DFT results

We ran PW91 on a two-dimensional (2D) nanosheet of Cr1 Ge2 Mo1 Te6 (+2% in-plane uniaxial strain perpendicular to the shortest lattice vector, other dimensions fixed) and found that its magnetic moment is 0.60 μB per atom. When Cd3 O7 V2 [Cmc2₁] is calculated with PBE+U, the magnetic moment is 0.17 μB per atom. When CrFeAl2Ge2 [P-4m2] (+3% biaxial strain in the (100) plane, other dimensions held) is calculated with GGA-PBE, the magnetic moment is 0.50 μB per atom. We ran GGA-PBE on Co1 Ru1 [P3m1] and found that its magnetic moment is 0.56 μB per atom. We ran rSCAN on CaCu5-type LaCo5 [P6/mmm] and found that its magnetic moment is 1.31 μB per atom. In experiments on LaCo5 (P6/mmm), the saturation moment per atom is 1.18 μB (CaCu5 type). We ran GGA-PBE on Mn2 Se1 Te3 Zn2 [P3m1] and found that its magnetic moment is 1.20 μB per atom. We ran GGA-PBE on Ag1 Cd3 Co1 Ru3 [P4mm] and found that its magnetic moment is 0.35 μB per atom. We ran GGA-PBEsol on Fe3 Mn3 Sn2 [P6̄m2] and found that its magnetic moment is 1.39 μB per atom. When Co2 Fe1 [P6̄m2] (ε_biax = +2.4% in the (0001) plane) is calculated with WC, the magnetic moment is 1.66 μB per atom. When B2 Mn1 Nb1 [Amm2] (FM state) is calculated with GGA-PBEsol, the magnetic moment is 0.47 μB per atom. When MnFeNi6 [P4/mmm] is calculated with GGA-PBEsol, the magnetic moment is 1.24 μB per atom. When Fe2 Mn1 Ni5 Pt4 [Pmmm] is calculated with GGA-PBEsol, the magnetic moment is 1.18 μB per atom. We ran PBE+U on Ca3Ni2O6 [R-3c] and found that its magnetic moment is 0.18 μB per atom. When TiV2NbO8 [C2/m] (+1% biaxial strain in the (010) plane) is calculated with HSE, the magnetic moment is 0.25 μB per atom. When C14 Laves phase TiFe2 [P63/mmc] is calculated with WC, the magnetic moment is 0.38 μB per atom. We ran r²SCAN on Mn1 O4 V2 [Fd3̄m] and found that its magnetic moment is 0.14 μB per atom. Experimentally, it has a saturation moment per atom of 0.3 μB (spinel). We ran PBE+U on Ba3 O18 P4 V2 [P1̄] and found that its magnetic moment is 0.00 μB per atom. When Co4 Nb1 Ta1 [R3̄m] is calculated with LDA, the magnetic moment is 0.00 μB per atom. We ran r²SCAN on Li1 Mn1 O4 Rh1 [Imma] (uniaxially strained by +2% along [100], zero transverse strain) and found that its magnetic moment is 0.43 μB per atom. When C2 Pr1 Ru3 [P6/mmm] is calculated with LAK, the magnetic moment is 0.32 μB per atom. We ran GGA-PBE on Cr5 Cu4 Ge4 [I4/m] and found that its magnetic moment is 0.58 μB per atom. We ran GGA-PBE on Co7 Lu4 Sn6 [Im3̄m] and found that its magnetic moment is 0.00 μB per atom. We ran GGA-PBEsol on PdRuCo8 [P2/m] (-3% biaxial strain in the (010) plane, other dimensions held) and found that its magnetic moment is 1.19 μB per atom. We ran BLYP on W2V2Se3Te5 [P3m1] (on the lattice of W2Mo2Se3Te5) and found that its magnetic moment is 0.14 μB per atom.